Simulation summary

formula	symmetry	method	near-Fermi-level density of states (DOS, window half-width ≈ 0.2 eV) [states/eV per atom]
PtPd3SiGe3	Pm	DFT (PBE)	0.292